Simulation summary

Crystal, System, Method, Remark, Electron energy at the peak of the ionisation cross section [eV]
gaseous i-C3F7I, name: heptafluoro-2-iodopropane, binary-encounter-Bethe (BEB) theory on G0W0 levels//ωB97X-D3(BJ), not checked against measurements, 100
gaseous ZnEtPh, name: ethyl(phenyl)zinc, binary-encounter-Bethe (BEB) theory on G0W0 levels//ωB97X-D3(BJ), not checked against measurements, 74
gaseous MgF2, name: magnesium difluoride, binary-encounter-Bethe (BEB) theory on Hartree-Fock orbitals with an ωB97M-V threshold, not checked against measurements; its ionization threshold is unsure, 100
gaseous InMe2(NMe3), name: dimethyl(trimethylamine)indium, binary-encounter-Bethe (BEB) theory on G0W0 levels//ωB97X-D3(BJ), not checked against measurements, 72